crystal	symmetry	system	method	remark	result
Mn2Nb2Cr3Ru	Pmmm	-	DFT (PBEsol)	doubtful	magnetic moment per atom 0.3 μB/atom
Y6WO12	R-3	-1% uniaxial strain along [0001]	HSE12s	-	theoretical VBM–CBM gap 4.8 eV
Mg2CdO3	P2/m	-	WC	-	formation energy from the elements -2.2 eV per atom
BaCaAl2O5	Cm	-	DFT (PBEsol)	doubtful	b lattice parameter 14.46 angstrom